- Pd₃La₃CdLi₂ in Amm2: DFT (r2SCAN) (remark: doubtful: it includes the strain energy of another functional's geometry) enthalpy of mixing ΔH_mix from the P6̄2m end members LiLaPd and CdLaPd 2.080 meV atom⁻¹